Q: What does r2SCAN meta-GGA give for hexagonal NbAl (P-6m2, No. 187)?
A: The bulk elastic modulus is 148 GPa.

Q: What does r2SCAN+rVV10 give for orthorhombic GeClI (Pnma, No. 62) (remark: without LO-TO splitting)?
A: The highest phonon wavenumber at q = 0 (without LO–TO splitting) is 298 1/cm.

Task: estimate the r2SCAN meta-GGA result for SiSn (Imm2) (at 1 GPa).
Answer: longest Si–neighbour distance in the first coordination sphere 2.618 Å and relative volume change -1.647 %

Task: estimate the DFT-LDA result for CuZnHgBS4 (I-4) (remark: without LO-TO splitting).
Answer: highest phonon wavenumber at q = 0 (without LO–TO splitting) 677 1/cm